{"formula": "AgSrAs", "sg": "P63/mmc, No. 194", "xc": "r2SCAN + spin-orbit coupling", "VB spin splitting [meV]": 0.00, "VB spin-splitting coefficient α [eV Å]": 0.00, "conduction-band spin splitting [meV]": 0.00, "spin-splitting parameter α of the conduction band [eV Å]": 0.00}
{"formula": "CuRh2Ca2", "sg": "Immm, No. 71", "xc": "DFT-r2SCAN", "plasma energy ħω_p [eV]": 3.68, "rms band velocity at the Fermi level [×10⁵ m/s]": 4.58, "ρλ [×10⁻¹⁶ Ω m²]": 19.4, "minimum plasma frequency [eV]": 2.04, "plasma frequency along the direction where it is highest [eV]": 5.36, "resistivity–mean free path product along the best axis [×10⁻¹⁶ Ω m²]": 10.4}
{"formula": "Y11La4S22", "sg": "C2/m, No. 12", "xc": "DFT-r2SCAN", "density of states at the Fermi energy [per eV per atom]": 0.073}
{"formula": "Al2FeMgLa", "sg": "P4/mmm, No. 123", "xc": "DFT-r2SCAN", "5d orbital population per La atom (occupied states)": 2.6, "lanthanum 5d band centre (filled states only, Fermi level at zero) [eV]": -1.99, "4f orbital population per La atom (occupied states)": 0.1, "lanthanum 4f band centre (filled states only, Fermi level at zero) [eV]": -1.39, "3d orbital population per Fe atom (occupied states)": 7.1, "iron 3d band centre (filled states only, Fermi level at zero) [eV]": -2.25}
{"formula": "Cu3PdLa4", "sg": "Pmm2, No. 25", "xc": "DFT-r2SCAN", "Fermi-level DOS projected onto La 5d orbitals (per eV per La atom)": 1.14, "Fermi-level DOS projected onto La 4f orbitals (per eV per La atom)": 0.11, "Fermi-level DOS projected onto Pd 4d orbitals (per eV per Pd atom)": 0.13, "Fermi-level DOS projected onto Cu 3d orbitals (per eV per Cu atom)": 0.076}
{"formula": "NaLiReBr6", "sg": "P-31c", "xc": "r2SCAN+rVV10", "VB1–VB2 splitting in the spin channel of the VBM [eV]": 0.00}
{"formula": "Ga4InBa2Ge3", "sg": "P-4m2, No. 115", "xc": "DFT-r2SCAN", "resistivity–mean free path product along the worst axis [×10⁻¹⁶ Ω m²]": 313}
{"formula": "Cd2MgCs2Se4", "sg": "C2/m, No. 12", "xc": "r2SCAN+rVV10", "formation energy [eV/atom]": -1.17}
{"formula": "Nd2MgTiO6", "sg": "P21/c", "xc": "DFT-HSE06", "remark": "4f levels left out", "calculated lowest direct bandgap [eV]": 5.12}
{"formula": "Sc4TiCo5", "sg": "P4/mmm", "xc": "DFT-r2SCAN", "ratio of absorption cross-section to particle volume for a small sphere suspended in water at wavelengths of 400 to 700 nm [μm²/μm³]": 10, "ratio of absorption cross-section to particle volume for a small sphere suspended in water at wavelengths of 700 to 1350 nm [μm²/μm³]": 7.0}
{"formula": "Sn2UNa3S6", "sg": "C2/m, No. 12", "case": "119Sn Mössbauer parameters", "xc": "DFT-r2SCAN", "Sn IS vs. CaSnO3 or SnO2 [mm/s]": 3.93, "Sn quadrupole splitting [mm/s]": -0.03, "tin electric field gradient (Vzz) [×10²¹ V/m²]": 0.30, "EFG asymmetry (Sn)": 0.62}
{"formula": "SrFeSbO5", "sg": "C2/c", "xc": "r2SCAN+U", "largest spin magnetic moment in an atom-centered sphere [μ_B]": 3.79}